{"compound": "monoclinic CoCrS3", "space_group": "P21/m", "system": "at 600 K", "method": "r²SCAN", "lattice thermal conductivity within one 100 nm grain (a) [W/(m K)]": 3.0, "lattice thermal conductivity within one 100 nm grain (b) [W/(m K)]": 7.0, "lattice thermal conductivity within one 100 nm grain (c) [W/(m K)]": 2.1}
{"compound": "tetragonal ordered Mg0.5Zn0.5S", "space_group": "I-42d", "system": "at 600 K", "method": "r²SCAN", "lattice thermal conductivity within one 100 nm grain (a) [W/(m K)]": 3.5, "lattice thermal conductivity within one 100 nm grain (b) [W/(m K)]": 3.5, "lattice thermal conductivity within one 100 nm grain (c) [W/(m K)]": 3.8}
{"compound": "monoclinic NiZr2S4", "space_group": "Cm", "system": "at 600 K", "method": "r²SCAN", "lattice thermal conductivity within one 100 nm grain (a) [W/(m K)]": 2.1, "lattice thermal conductivity within one 100 nm grain (b) [W/(m K)]": 4.0, "lattice thermal conductivity within one 100 nm grain (c) [W/(m K)]": 3.1}
{"compound": "orthorhombic WO3", "space_group": "P212121", "system": "at 300 K", "method": "r²SCAN", "lattice thermal conductivity within one 100 nm grain (a) [W/(m K)]": 6.7, "lattice thermal conductivity within one 100 nm grain (b) [W/(m K)]": 8.1, "lattice thermal conductivity within one 100 nm grain (c) [W/(m K)]": 4.4}
{"compound": "monoclinic La2GaAlO6", "space_group": "C2/m", "system": "at 600 K", "method": "r²SCAN", "lattice thermal conductivity within one 100 nm grain (a) [W/(m K)]": 2.5, "lattice thermal conductivity within one 100 nm grain (b) [W/(m K)]": 2.9, "lattice thermal conductivity within one 100 nm grain (c) [W/(m K)]": 2.9}
{"compound": "rhombohedral TiVO3", "space_group": "R3c", "system": "at 600 K", "method": "r2SCAN+U", "lattice thermal conductivity within one 100 nm grain (a) [W/(m K)]": 5.2, "lattice thermal conductivity within one 100 nm grain (b) [W/(m K)]": 5.2, "lattice thermal conductivity within one 100 nm grain (c) [W/(m K)]": 6.0}
{"compound": "orthorhombic Sr(VO)2(PO4)2", "space_group": "Fdd2", "system": "at 300 K", "method": "r2SCAN+U", "lattice thermal conductivity within one 100 nm grain (a) [W/(m K)]": 2.9, "lattice thermal conductivity within one 100 nm grain (b) [W/(m K)]": 2.4, "lattice thermal conductivity within one 100 nm grain (c) [W/(m K)]": 3.9}
{"compound": "tetragonal CuCr2O4", "space_group": "I41/amd", "system": "at 600 K", "method": "r2SCAN+U", "lattice thermal conductivity within one 100 nm grain (a) [W/(m K)]": 2.8, "lattice thermal conductivity within one 100 nm grain (b) [W/(m K)]": 2.8, "lattice thermal conductivity within one 100 nm grain (c) [W/(m K)]": 2.4}
{"compound": "orthorhombic VSbSe3", "space_group": "Pnma", "system": "at 300 K", "method": "r2SCAN+rVV10", "lattice thermal conductivity within one 100 nm grain (a) [W/(m K)]": 0.93, "lattice thermal conductivity within one 100 nm grain (b) [W/(m K)]": 4.2, "lattice thermal conductivity within one 100 nm grain (c) [W/(m K)]": 0.53}
{"compound": "rhombohedral MnSnTe2", "space_group": "R-3m", "system": "at 300 K", "method": "r2SCAN+rVV10", "remark": "metallic, and in good metals electrons carry most of the heat; the lattice part leaves out scattering by electrons, so may be too high", "lattice thermal conductivity within one 100 nm grain (a) [W/(m K)]": 1.4, "lattice thermal conductivity within one 100 nm grain (b) [W/(m K)]": 1.4, "lattice thermal conductivity within one 100 nm grain (c) [W/(m K)]": 1.7}
{"compound": "AuS", "space_group": "C2/m", "system": "at 300 K", "method": "r2SCAN+rVV10", "lattice thermal conductivity within one 100 nm grain (a) [W/(m K)]": 1.7, "lattice thermal conductivity within one 100 nm grain (b) [W/(m K)]": 17, "lattice thermal conductivity within one 100 nm grain (c) [W/(m K)]": 7.0}
{"compound": "monoclinic ordered SnSe0.5S1.5", "space_group": "Cm", "system": "at 300 K", "method": "r2SCAN+rVV10", "lattice thermal conductivity within one 100 nm grain (a) [W/(m K)]": 2.1, "lattice thermal conductivity within one 100 nm grain (b) [W/(m K)]": 6.9, "lattice thermal conductivity within one 100 nm grain (c) [W/(m K)]": 6.6}